Crystal & Space group & System & Functional & Remark & Surface energy [J/m²] \\
\hline
triclinic ZnSnGeAsP & P1 & (100) surface & DFT (r2SCAN) & - & 0.6 \\
tetragonal Y$_5$MgTe$_4$ & I4/m & (100) surface & r2SCAN+rVV10 & perhaps lowered by a distortion & 0.8 \\